Calculated properties

chalcopyrite AgInTe2(110) grown on zinc-blende AgI(110) / r²SCAN+rVV10 / interfacial separation energy per unit area: 0.53 J/m² / closest atomic contact across the interface: 2.70 Å / interfacial dipole: -0.33 eV